| formula | space group | theory | r2SCAN Sommerfeld coefficient [mJ/(mol K²)] |
|---|---|---|---|
| hafnium digermanide (HfGe2) | Cmcm, No. 63 | r2SCAN with the coupling to phonons | 2.50 |